First-principles data

crystal  space group  theory  volume [Å³/atom]
La2SbS5  Pbam  DFT (r2SCAN)  23
BaAg4Ge2  R-3m  DFT (r2SCAN)  22
312 MAX phase Ti3SnC2  -  DFT (r2SCAN)  13
CaSb3O6  R-3  DFT (r2SCAN)  16